Simulation summary

Task: estimate the transition-state theory on rev-vdW-DF2//r2SCAN+rVV10 result for the reaction O-H* + MoCl5 → O-MoCl4* + HCl at a full inhibitor layer of butanethiol (bound by BuSH + OH* → C4H9S* + H2O; 2.7 per nm²), less one molecule per cell, on amorphous TiO2 with 4.1 OH/nm² (1.46 nm² cell, gas at 10 Pa) (remark: not checked against measurements; from a constrained structure, not a true saddle; one patch of a glass that a learned potential made; the true top may be higher; with estimated vibrations).
Answer: log10 of the rate constant of the reaction from the adsorbed state in s⁻¹ (400 °C) 2.4

Q: What does transition-state theory on optB88-vdW//r2SCAN+rVV10 give for the reaction SiMe3(OMe) → SiMe3* + OMe* (SiMe3(OMe) = methoxytrimethylsilane) on clean (0001) facet of Ru (1.01 nm² cell, gas at 10 Pa) (remark: r2SCAN+rVV10 missed its lab check on sticking probabilities; from a constrained structure, not a true saddle; with estimated vibrations)?
A: The log10 of the rate constant of the reaction from the adsorbed state in s⁻¹ (250 °C) is 4.5.

Task: estimate the transition-state theory on rev-vdW-DF2//r2SCAN+rVV10 result for the reaction Mo(CO)6 → Mo(CO)5* + CO at a full inhibitor layer of 1-octanethiol (bound by OctSH + OH* → C8H17S* + H2O; 4.5 per nm²), less one molecule per cell, on amorphous Al2O3 with 7.2 OH/nm² (1.11 nm² cell, gas at 10 Pa) (remark: not checked against measurements; from a constrained structure, not a true saddle; one patch of a glass that a learned potential made; the slab has a lower form; with estimated vibrations).
Answer: log10 of the rate constant of the reaction from the adsorbed state in s⁻¹ (250 °C) -29.4

Q: What does transition-state theory on ωB97M-V//r2SCAN+rVV10 give for the reaction Mo(CO)6 → Mo(CO)5* + CO at a full inhibitor layer of benzotriazole (bound by benzotriazole + NH2* → C6H4N3* + NH3; 3.4 per nm²), less one molecule per cell, on amorphous Si3N4 with 4.3 NH2 and 4.3 NH per nm² (1.16 nm² cell, gas at 10 Pa) (remark: not checked against measurements; its edge-sharing tetrahedra may be unusually reactive; one patch of a glass that a learned potential made; the slab has a lower form; with estimated vibrations)?
A: The log10 of the rate constant of the reaction from the adsorbed state in s⁻¹ (250 °C) is -3.1.

Task: estimate the transition-state theory on optB88-vdW//r2SCAN+rVV10 result for the reaction C5H13O2Si* + H2O → C5H14O3Si + H* at a full inhibitor layer of trimethoxy(propyl)silane (bound by Si(nPr)(OMe)3 → SiC5H13O2* + CH2O* + ½ H2; 2.0 per nm²) on clean (110) facet of W (1.48 nm² cell, gas at 10 Pa) (remark: r2SCAN+rVV10 missed its lab check on layers' densities and losses; a lower path may exist; other bonds change too; the reference surface relaxed to a lower form; with estimated vibrations).
Answer: log10 of the rate constant of the reaction from the adsorbed state in s⁻¹ (250 °C) 3.3

Task: estimate the transition-state theory on HSE06-D3(BJ)//r2SCAN+rVV10 result for the reaction MoCl5 → MoCl4* + Cl* at a full inhibitor layer of butanethiol (bound by BuSH + OH* → C4H9S* + H2O; 3.1 per nm²) on amorphous Ta2O5 with 4.7 OH/nm² (1.27 nm² cell, gas at 10 Pa) (remark: not checked against measurements; an unconfirmed saddle; one patch of a glass that a learned potential made; the slab has a lower form; with estimated vibrations).
Answer: log10 of the rate constant of the reaction from the adsorbed state in s⁻¹ (400 °C) 9.1

Q: What does transition-state theory on ωB97M-V//r2SCAN+rVV10 give for the reaction O-[C4H12NSi]* + HfI4 → O-HfI3* + [C4H12NSi]I at a full inhibitor layer of bis(dimethylamino)dimethylsilane (bound by SiMe2(NMe2)2 + H* → SiC4H12N* + C2H7N; 1.7 per nm²) on amorphous HfO2 with 6.7 OH per nm² (1.19 nm² cell, gas at 10 Pa) (remark: not checked against measurements; an unconfirmed saddle; one patch of a glass that a learned potential made; with estimated vibrations)?
A: The log10 of the rate constant of the reaction from the adsorbed state in s⁻¹ (250 °C) is -4.7.

Q: What does transition-state theory on HSE06-D3(BJ)//r2SCAN+rVV10 give for the reaction O-H* + Si2Cl6 → O-SiCl3* + SiHCl3 on methylated amorphous SiO2 with 2.8 Si-CH3/nm² and 1.4 OH/nm² (model of SiOCH) (1.45 nm² cell, gas at 10 Pa) (remark: r2SCAN+rVV10 missed its lab check on sticking probabilities; one patch of a glass that a learned potential made; the slab may have a lower form; with estimated vibrations)?
A: The log10 of the rate constant of the reaction from the adsorbed state in s⁻¹ (250 °C) is -3.7.

Q: What does transition-state theory on optB88-vdW//r2SCAN+rVV10 give for the reaction [C5H7O2]* + Hf(NMe2)4 → NMe2* + [C5H7O2]Hf(NMe2)3* (Hf(NMe2)4 = tetrakis(dimethylamido)hafnium) at a full inhibitor layer of acetylacetone (enol) (bound by Hacac → C5H7O2* + ½ H2; 3.3 per nm²) on clean (110) facet of Mo (1.54 nm² cell, gas at 10 Pa) (remark: not checked against measurements; a higher saddle may lie on the way; an unconfirmed saddle; with estimated vibrations)?
A: The log10 of the rate constant of the reaction from the adsorbed state in s⁻¹ (250 °C) is -18.4.

Q: What does transition-state theory on rev-vdW-DF2//r2SCAN+rVV10 give for the reaction Hf(NEtMe)4 → Hf(NEtMe)3* + NEtMe* (Hf(NEtMe)4 = tetrakis(ethylmethylamido)hafnium) at a full inhibitor layer of butylphosphonic acid (bound by BuPO3H2 → PC4H10O3* + ½ H2; 5.4 per nm²) on clean (111) facet of Cu (1.48 nm² cell, gas at 10 Pa) (remark: not checked against measurements; a surface atom is drawn up, over an unknown barrier; from a constrained structure, not a true saddle; its electronic state is in doubt; with estimated vibrations)?
A: The log10 of the rate constant of the reaction from the adsorbed state in s⁻¹ (250 °C) is -24.0.

Q: What does transition-state theory on rev-vdW-DF2//r2SCAN+rVV10 give for the reaction [C2H3O2]* + Hf(NMe2)4 → NMe2* + [C2H3O2]Hf(NMe2)3 (Hf(NMe2)4 = tetrakis(dimethylamido)hafnium) at a full inhibitor layer of acetic acid (bound by AcOH + OH* → C2H3O2* + H2O; 3.4 per nm²) on amorphous WO3 with an OH density of 4.1 nm⁻², as a model of native W oxide (1.46 nm² cell, gas at 10 Pa) (remark: not checked against measurements; from a constrained structure, not a true saddle; may be too low, as electrons probably enter the slab's coarsely sampled conduction band; one patch of a glass that a learned potential made; with estimated vibrations)?
A: The log10 of the rate constant of the reaction from the adsorbed state in s⁻¹ (250 °C) is -5.8.

Q: What does transition-state theory on ωB97M-V//r2SCAN+rVV10 give for the reaction Ru(tmm)(CO)3 → Ru(tmm)(CO)2* + CO (Ru(tmm)(CO)3 = tricarbonyl(trimethylenemethane)ruthenium) at a full inhibitor layer of bis(dimethylamino)dimethylsilane (bound by SiMe2(NMe2)2 + H* → SiC4H12N* + C2H7N; 2.3 per nm²) on hydroxylated monoclinic ZrO2(-111), with 4.5 bridging OH per nm² (1.33 nm² cell, gas at 10 Pa) (remark: not checked against measurements; from a constrained structure, not a true saddle; the reference layer relaxed to a lower form; with estimated vibrations)?
A: The log10 of the rate constant of the reaction from the adsorbed state in s⁻¹ (250 °C) is -44.7.